rhombohedral Zn5Be2S4Se3 (#160), Bi_Se (site 1 of 3), substitution level 1/9 by r²SCAN+rVV10 (remark: doubtful: the moment doesn't fit the electron count, so bands are partly filled on this k-mesh) → total spin magnetic moment of the cell 0.750 Bohr magnetons, largest atomic spin magnetic moment 0.132 Bohr magnetons
monoclinic FeC6N6H8O2 (#12), S_N (next to 2 C), substitution level 1/12 by LDA+U → total spin magnetic moment of the cell 9 Bohr magnetons, largest atomic spin magnetic moment 3.527 Bohr magnetons
monoclinic Ga2S3 (#8), Ge_Ga (site 4 of 4), substitution level 1/12 by DFT-LDA (remark: doubtful) → total spin magnetic moment of the cell 0.333 Bohr magnetons, largest atomic spin magnetic moment 0.048 Bohr magnetons
monoclinic LaBrI2 (#11), neutral Li_i, periodic cell with 32 atoms by DFT (PBEsol) (remark: doubtful: the moment doesn't fit the electron count, so bands are partly filled on this k-mesh) → total spin magnetic moment of the cell 0.554 Bohr magnetons, largest atomic spin magnetic moment 0.071 Bohr magnetons
thortveitite-type In2Si2O7, Nb_Si, 25% Nb-doped by HISS → total spin magnetic moment of the cell 1 Bohr magnetons
monoclinic GaInSSe (#12), P_S, substitution level 1/6 by DD-RSH-CAM (remark: doubtful) → total spin magnetic moment of the cell 0.500 Bohr magnetons, largest atomic spin magnetic moment 0.164 Bohr magnetons
tetragonal SnMnSr4O8 (#123), Se_O (next to 1 Sn), substitution level 1/16 by HSE06 hybrid DFT (remark: not the ground state) → total spin magnetic moment of the cell 6 Bohr magnetons, largest atomic spin magnetic moment 2.719 Bohr magnetons
orthorhombic Al2MgO4 (#63), C_O (next to 3 Al), substitution level 1/24 by mTASK → total spin magnetic moment of the cell 1.99 Bohr magnetons, largest atomic spin magnetic moment 0.814 Bohr magnetons
orthorhombic MnK2Se2 (#72), Cu_Mn, substitution level 1/6 by DFT (PBEsol) (remark: not the ground state) → total spin magnetic moment of the cell 24 Bohr magnetons, largest atomic spin magnetic moment 4.182 Bohr magnetons
orthorhombic PdSr2O4 (#55), N_O (next to 1 Pd), substitution level 1/16 by DFT (PBEsol) → total spin magnetic moment of the cell 1 Bohr magnetons, largest atomic spin magnetic moment 0.590 Bohr magnetons
stannite ZnCu2GeS4, Cr_Cu, substitution level 1/10 by r2SCAN meta-GGA → total spin magnetic moment of the cell 5 Bohr magnetons, largest atomic spin magnetic moment 3.765 Bohr magnetons
trigonal Ge2Si (#157), neutral v_Si, periodic cell with 36 atoms by HSE06 hybrid DFT (remark: doubtful) → total spin magnetic moment of the cell 2 Bohr magnetons
tetragonal PuOF (#129), Cl_O, substitution level 1/8 by HSE06 hybrid DFT → total spin magnetic moment of the cell 41 Bohr magnetons, largest atomic spin magnetic moment 5.139 Bohr magnetons
monoclinic Ba2SiSSe3 (#11), P_Se (site 1 of 2), 4.17% P-doped by DFT (PBEsol) → total spin magnetic moment of the cell 1 Bohr magnetons, largest atomic spin magnetic moment 0.351 Bohr magnetons
tetragonal TiSrO3 (#140), Mo_Sr, substitution level 1/8 by DFT (PBEsol) (remark: doubtful: the moment doesn't fit the electron count, so bands are partly filled on this k-mesh) → total spin magnetic moment of the cell 3.299 Bohr magnetons, largest atomic spin magnetic moment 1.758 Bohr magnetons
monoclinic KAsSe2 (#9), Cl_Se (site 2 of 4), substitution level 1/16 by DFT (PBEsol) → total spin magnetic moment of the cell 1.001 Bohr magnetons, largest atomic spin magnetic moment 0.201 Bohr magnetons